DFT results

Crystal, Space group, System, Functional, Result
Al2La3O9Ti, P-3m1, -3% (11-20) biaxial strain, r²SCAN, DOS near E_F (about ±0.4 eV) 0.156 states/eV per atom; spin polarization ratio near the Fermi energy 69.81 %; max. atomic spin moment m_s 0.664 Bohr magnetons; E_strained − E_unstrained 21.02 meV atom⁻¹; ⟨σ_∥⟩ (tension positive) -12.50 GPa
Sn3Ge3Se5Te, P4mm, -1.6% biaxial strain in the (001) plane, PET-OMat-S (machine-learned potential), E_strained − E_unstrained 5.716 meV atom⁻¹; ⟨σ_∥⟩ (tension positive) -2.237 GPa
HfMo2N2, Immm, -, r2SCAN+SOC, mean atomic volume 11.9 A^3/atom
AsCa2Cs2P, P4mm, -, GGA-PBEsol, absorption edge at α = 10 μm⁻¹ 2.155 eV; optical reflectance for 589 nm light 31.35 %; real part of the complex refractive index at 589 nm 3.499; extinction coefficient k at 589 nm 0.384; real part of the complex refractive index at 193 nm 1.066; extinction coefficient k at 193 nm 1.116